Calculated properties

HSE06 ΔSCF on r2SCAN geometries predicts that a Nb dopant on a Zr site neighboring a N dopant on an O site in monoclinic ZrO$_{2}$ (P2$_{1}$/c) (charge 0, on the O site with 4 Zr at 2.15 to 2.27 Å, atom: Nb with 1 N at 1.95 Å and 6 O at 1.97 to 2.26 Å, part of the defect) (remark: such values missed their lab check, which had only other elements) has a Nb 3d XPS chemical shift vs. Nb on the Zr site (q = +1) of -1.00 eV.